Simulation summary

With HSE06 on r²SCAN geometries, we obtain for an O atom (bonded to 2 In and 2 Zn at 2.01 to 2.16 Å) in low-density a-InGaZnO$_4$ model with ρ = 5.53 g·cm⁻³ (defect-free, quenched sample 1) (remark: such values missed their lab check; a learned potential made the glass) a ¹⁷O QCC (C_Q) of -3.79 MHz.